With DFT (r2SCAN), we obtain for W3Re2B4C3 (P3m1, trigonal) a 58.4 nm reflectivity calculated with time-dependent DFT of 44.4 %, a 30.4 nm reflectivity calculated with time-dependent DFT of 0.62 % and a 1/α at 30.4 nm (TDDFT) of 24.4 nm.

With DFT (r2SCAN), we obtain for CrIrPtBe (P4mm) a 58.4 nm reflectivity calculated with time-dependent DFT of 25.6 %, a 30.4 nm reflectivity calculated with time-dependent DFT of 1.5 %, a 1/α at 58.4 nm (TDDFT) of 5.0 nm and a 1/α at 30.4 nm (TDDFT) of 15.5 nm.

With DFT (LDA), we obtain for lithium hexathiohypodiphosphate (P-31m, trigonal) a 58.4 nm reflectivity calculated with time-dependent DFT of 9.3 %, a 30.4 nm reflectivity calculated with time-dependent DFT of 0.21 %, a 1/α at 58.4 nm (TDDFT) of 19.8 nm, a 1/α at 30.4 nm (TDDFT) of 364.2 nm and a 1/e absorption depth at 30.4 nm normalised to that at 58.4 nm of 18.4.

With DFT (LDA), we obtain for Cs3AlCl6 (Fm-3m) a 58.4 nm reflectivity calculated with time-dependent DFT of 6.2 %, a 30.4 nm reflectivity calculated with time-dependent DFT of 0.30 %, a 1/α at 58.4 nm (TDDFT) of 12.8 nm, a 1/α at 30.4 nm (TDDFT) of 164.3 nm and a 1/e absorption depth at 30.4 nm normalised to that at 58.4 nm of 12.9.